Simulation summary

| formula | space group | experiment | theory | ΔE_f [eV atom⁻¹] |
|---|---|---|---|---|
| intermetallic CuZnAl | P6̄2m, No. 189 | - | PBE | -0.07 |
| pyrite-type MgSe2 | Pa-3 | - | r2SCAN | -0.99 |
| SiClF₂ | P1̄, No. 2 | - | r2SCAN+rVV10 | -2.56 |
| intermetallic Zr₂Cu₂Zn | P4/mbm, No. 127 | - | r2SCAN | -0.19 |
| intermetallic NiZnAl₂ | Fm3̄m, No. 225 | - | r2SCAN | -0.20 |
| lithium niobium telluride Li₇NbTe₂ | P4/nmm, No. 129 | - | r2SCAN | -0.65 |
| Zn₂NaAs₂H | P3m1, No. 156 | - | r2SCAN | -0.34 |
| thallium copper oxide TlCuO | P2₁/m, No. 11 | - | r2SCAN | -0.56 |
| intermetallic Li₇BaCd | P4/mmm, No. 123 | - | r2SCAN+rVV10 | -0.02 |
| sodium aluminum tantalum nitride NaAl₂TaN₄ | R3̄m, No. 166 | - | r2SCAN | -1.25 |
| Heusler SnNi₂Li | - | - | r2SCAN | -0.22 |
| rubidium lutetium tin oxide RbLuSn₂O₆ | C2/m, No. 12 | - | r2SCAN+rVV10 | -2.40 |
| W3Se2S4 | P-62m | - | r2SCAN+rVV10 | -0.79 |
| hafnium zirconium palladium hydride HfZrPdH₂ | I4mm, No. 107 | - | r2SCAN | -0.57 |
| vanadium rhenium silicide V₃Re₄Si | R3̄m, No. 166 | - | r2SCAN | -0.42 |
| RaGe(BO3)2 | R-3 | - | r2SCAN | -2.54 |
| hydrocyanic acid (HCN) | Imm2, No. 44 | - | optB86b-vdW | 0.31 |
| uranyl metavanadate (UV₂O₈) | C2/m, No. 12 | - | r2SCAN | -2.71 |
| potassium silver oxide KAgO | Cmme, No. 67 | - | r2SCAN+rVV10 | -0.83 |
| magnesium tungstate (MgWO₄) | P2₁2₁2, No. 18 | MgWO4 (P2/c): formation enthalpy -366.3 kcal/mol (298 K) | r2SCAN+rVV10 | -2.59 |
| Ni₂SiP₃ | P2₁, No. 4 | - | PBEsol | -0.38 |
| sodium lanthanum palladium oxide NaLaPdO₃ | C2/m, No. 12 | - | HSE06 | -2.03 |
| CaLa3Si2I4 | Pm | - | r2SCAN | -1.33 |
| La₃Ca₂N₃H₄ | R3̄m, No. 166 | - | r2SCAN | -0.96 |
| tricadmium silicate (Cd₃SiO₅) | P4̄3m, No. 215 | - | r2SCAN | -1.80 |
| cubic perovskite AuCsBr₃ | - | - | r2SCAN+rVV10 | -0.99 |
| intermetallic LaGa₂Al₂ | I4/mmm, No. 139 | - | r2SCAN+rVV10 | -0.56 |
| beta-ZrSi | Cmcm | ZrSi (phase not stated): formation enthalpy -148 kJ/mol | r2SCAN+rVV10 | -1.00 |
| TiTa2Mo | Fm-3m | - | r2SCAN+rVV10 | -0.04 |
| barium gold germanide BaAuGe | P2₁3, No. 198 | - | r2SCAN | -0.73 |
| La2Ge2NH | R3m | - | r2SCAN | -0.98 |
| MgInP3O9 | P-6c2 | - | r2SCAN | -2.34 |